Computed values

With r²SCAN+rVV10, we obtain for Y2NPo (R-3m, #166) a volume of 21.7 Å³/atom. Calculations on SnS2 (C2/m, #12) with HSE06+D3 yield a volume of 23.3 Å³/atom.